At the HISS level, defect complex of N_O and H near the interface of amorphous HfO2 on amorphous In3GaZn2O8 (distance from interface 1 into the amorphous In3GaZn2O8: 6.4 Å) (remark: one site in one model; a metastable level in HSE06; the passivant doesn't stay bonded at the defect; includes a wider rearrangement of the stack; its depth differs with its charge; the same calculation in HSE06 missed its lab check) shows a (+6/+5) charge transition level above the a-In3GaZn2O8 VBM of 1.40 eV.